Calculated properties

We ran PET-OMat-S (machine-learned potential) on the neutral Sb_i defect in In2Al3Sb5 (space group Cm) (30-atom cell, from the pure elements) and found that its defect formation enthalpy ΔHf is 2.44 eV. When a neutral In vacancy (site 1 of 6) in In3As2Sb (space group P1) (24-atom cell, from the pure elements) is calculated with PBEsol, the defect formation enthalpy ΔHf is 2.10 eV. When a neutral C vacancy (site 4 of 6) in SnSi5C6 (space group P3m1) (48-atom cell, from the pure elements) is calculated with BLYP (remark: doubtful: it includes the strain energy of another functional's geometry), the defect formation enthalpy ΔHf is 3.94 eV. We ran SevenNet-0 (machine-learned potential) on a neutral O vacancy (site 5 of 6) in MgZnO2 (space group P3m1) (36-atom cell, from the pure elements) and found that its defect formation enthalpy ΔHf is 6.05 eV. We ran PBEsol on the neutral V_Sb defect in ilmenite sodium antimonate (40-atom cell, from the pure elements) and found that its defect formation enthalpy ΔHf is 13.37 eV. We ran PET-OMat-S (machine-learned potential) on the neutral V_Al defect (next to 10 Al and 2 Mo) in MoAl5 (space group P-1) (36-atom cell, Mo-rich) and found that its defect formation enthalpy ΔHf is 0.91 eV. When the neutral Au_Li defect (next to 4 Ga and 4 Li) in Li2AuGa (space group F-43m) (32-atom cell, from the pure elements) is calculated with PET-OMAD-S (machine-learned potential), the defect formation enthalpy ΔHf is 0.32 eV. When a neutral O vacancy (3-fold site) in HfZr2TiO8 (space group I-4) (24-atom cell, from the pure elements) is calculated with r2SCAN (remark: doubtful: it includes the strain energy of another functional's geometry), the defect formation enthalpy ΔHf is 6.37 eV. When the neutral V_Te defect (next to 1 In and 3 Li) in lithium indium telluride (space group P3m1) (36-atom cell, from the pure elements) is calculated with PET-MAD-S 1.6+D3(BJ) (machine-learned potential), the defect formation enthalpy ΔHf is 1.23 eV. We ran r2SCAN+rVV10 on the neutral V_Ta defect in TaWN2 (space group Pmm2) (32-atom cell, from the pure elements) (remark: doubtful: it includes the strain energy of another functional's geometry) and found that its defect formation enthalpy ΔHf is 0.02 eV. When a neutral Ca interstitial in CaPbB4C4 (space group I422) (40-atom cell, from the pure elements) is calculated with PBE, the defect formation enthalpy ΔHf is 1.76 eV. We ran MACE-MPA-0 (machine-learned potential) on a neutral I vacancy in CsTlClI (space group P4mm) (32-atom cell, from the pure elements) and found that its defect formation enthalpy ΔHf is 2.16 eV. When the neutral Ge_i defect in Ge2STe (space group Cm) (36-atom cell, from the pure elements) is calculated with MACE-MPA-0 (machine-learned potential), the defect formation enthalpy ΔHf is 0.78 eV. We ran r2SCAN+rVV10 on the neutral V_S defect (site 2 of 6) in Cd5HgS6 (space group P3m1) (36-atom cell, from the pure elements) (remark: doubtful: it includes the strain energy of another functional's geometry) and found that its defect formation enthalpy ΔHf is 2.96 eV. We ran r2SCAN+SOC on a neutral H interstitial in AuSn4 (space group C2/c) (30-atom cell, from the pure elements) (remark: doubtful: it includes the strain energy of another functional's geometry) and found that its defect formation enthalpy ΔHf is 0.70 eV. We ran PET-OMat-S (machine-learned potential) on a neutral Mg-on-Li antisite in LiMg7 (space group P-6m2) (under +0.5% of biaxial strain in the (0001) plane, 48-atom cell, Li-rich) and found that its defect formation enthalpy ΔHf is 0.08 eV.